Calculated properties

At the vdW-DF3-opt2 level, TaNbW8Mo2 (Cm) (remark: doubtful: it includes the strain energy of another functional's geometry) shows a ΔE_mix vs. Amm2 NbW₄Mo and Amm2 TaW₄Mo of -0.106 meV atom⁻¹.